PBEsol gives Cs4LiFeBr8 [P4/mmm, tetragonal] (biaxially strained by +1.5% in the (001) plane) a strain normal to the (001) plane of -1.281 %. PBEsol gives strontium titanium trioxide [P4mm, tetragonal] (biaxially strained by +0.8% in the (001) plane) a strain normal to the (001) plane of -0.680 %. PBEsol predicts that CuNi2O4 [Fd-3m, cubic] (biaxially strained by +0.8% in the (001) plane) (remark: doubtful) has a strain normal to the (001) plane of -1.211 %. PBEsol gives CeAlSn [I4_1md, tetragonal] (biaxially strained by -1.6% in the (001) plane) a strain normal to the (001) plane of 1.328 %. PBEsol gives Cu3SbSe4 [I-42m, tetragonal] (biaxially strained by +1% in the (001) plane) a strain normal to the (001) plane of -1.397 %. PBEsol gives Sr2HfTiO6 [I4/m, tetragonal] (biaxially strained by -1% in the (001) plane) a strain normal to the (001) plane of 0.646 %. PBE predicts that MgZn3O4 [I-42m] (+1.5% biaxial strain in the (001) plane) has a strain normal to the (001) plane of -2.253 %. LDA gives CoNiSnSi [P4mm, tetragonal] (biaxially strained by -1% in the (001) plane) (remark: doubtful) a strain normal to the (001) plane of 1.688 %. PBEsol gives Sr3HfSnO7 [I4mm, tetragonal] (biaxially strained by +1.5% in the (001) plane) a strain normal to the (001) plane of -0.856 %. PBE gives Al3As2Sb [I-4m2, tetragonal] (biaxially strained by +1% in the (001) plane) a strain normal to the (001) plane of -0.968 %. PBEsol gives Al2AsPO8 [I-4] (+1.2% biaxial strain in the (001) plane) a strain normal to the (001) plane of -0.708 %. PBEsol predicts that PbBr2 [P42/mnm] (+1% biaxial strain in the (001) plane) has a strain normal to the (001) plane of -1.273 %. r²SCAN predicts that ordered GeS0.5Te0.5 [Cm, monoclinic] (biaxially strained by -1% in the (001) plane) has a strain normal to the (001) plane of 0.804 %. PBE gives CdZn3S2Te2 [P-4m2, tetragonal] (biaxially strained by +0.8% in the (001) plane) a strain normal to the (001) plane of -0.884 %. PBEsol gives Ba2SrTi3O9 [P4mm] (-1.2% biaxial strain in the (001) plane) a strain normal to the (001) plane of 1.647 %. PBE predicts that SrPbTi2O6 [P4/mmm] (-1.2% biaxial strain in the (001) plane) has a strain normal to the (001) plane of 0.925 %.